Computed values

Within DFT-PBEsol, magnesium antimonate (MgSb<sub>2</sub>O<sub>6</sub>) (P-31m, trigonal) is found to have a G<sub>H</sub> of 63.32 GPa, a VRH Young's modulus of 161.5 GPa, an elastic constant C<sub>11</sub> of 278.1 GPa, an elastic constant C<sub>12</sub> of 123.5 GPa and an elastic constant C<sub>13</sub> of 58.14 GPa.